* europium(II,III) sulfide (I-43d): HSEsol formation energy -2.01 eV atom⁻¹
* kyawthuite (BiSbO4) (C2/c): DFT (r2SCAN) formation energy -1.52 eV atom⁻¹